First-principles data

r²SCAN+D3(BJ)-ATM gives a Bi-for-Sn substitution (Bi_Sn) (4-fold site) in Sn₃GaZn₄Sr₂ (P4̄m2, tetragonal) (substitution level 1/12) (remark: doubtful: it includes the strain energy of another functional's geometry) a ΔE_sub of 0.3 eV.
HSE06 hybrid DFT gives an Ag-for-Ru substitution (Ag_Ru) in Al₅Rh₄Ru (P4/mmm, tetragonal) (substitution level 1/4) a density of states N(E) averaged over approximately EF ± 0.4 eV of 0.161 states/eV per atom.